[PBEsol on HSE06 geometries] hexagonal La2O3 (P-3m1), Al on La's site next to Sr on La's site, charge 0, spin 1/2, about C1 symmetry, nucleus: Sr with 6 O at 2.39 to 2.81 Å, part of the defect, 5.46 Å from the atom with the most spin (remark: a lower, rearranged state exists; the isotropic part lacks core polarization): isotropic ⁸⁷Sr hyperfine coupling constant = 0.59 MHz, dipolar hyperfine coupling constant T of ⁸⁷Sr (A∥ = a_iso + 2T) = -0.08 MHz
[DD-PBE0 on HSE06 geometries] antiferrodistortive TiSrO3, Al–F defect pair (AlTi–FO), charge +1, spin 1/2, on the O site with 4 Sr and 2 Ti at a mean 2.49 Å, about C1 symmetry, nucleus: Sr with 11 O at 2.68 to 2.82 Å and 1 F at 2.94 Å, 2.72 Å from the atom with the most spin (remark: some of the distortion may be the host's own; the isotropic part lacks core polarization): isotropic ⁸⁷Sr hyperfine coupling constant = 4.87 MHz, dipolar hyperfine coupling constant T of ⁸⁷Sr (A∥ = a_iso + 2T) = 0.32 MHz